Calculated properties

rev-vdW-DF2 run on antiparallel bilayer of MoGe2N4 in AbBcBbA AcCbCcA stacking, stacking notation starts at the bottom, capitals mark anions (remark: not checked against measurements) finished: energy above the AbBcBbA BaAcAaB stacking = 81.46 meV per unit cell, van der Waals gap (distance between facing atomic planes) = 3.444 Å
HSE06-D3(BJ) on r2SCAN+rVV10 geometries run on bilayer of MoSiGeN4 (N-Si-N-Mo-N-Ge-N from the bottom) midway between AbBcBbA BaAcAaB and AbBcBbA CbBaBbC stacking, stacking notation starts at the bottom, capitals mark anions (remark: not checked against measurements; sensitive to the layer spacing, which this method didn't relax) finished: energy above the AbBcBbA BaAcAaB stacking = 50.04 meV per unit cell
r2SCAN+rVV10 run on bilayer of WSiGeN4 (N-Si-N-W-N-Ge-N from the bottom) on MoSi2N4 with its upper layer shifted 5/6 of the cell's long diagonal from AbBcBbA AcCbCcA stacking, sites lettered from the bottom, anions in capitals, strained to a common lattice, AbBcBbA BaAcAaB is at 1/3 (remark: not checked against measurements) finished: energy above the AbBcBbA BaAcAaB stacking = 65.18 meV per unit cell, van der Waals gap (distance between facing atomic planes) = 3.294 Å, electrostatic potential of the top vacuum region relative to the bottom one = -556.8 mV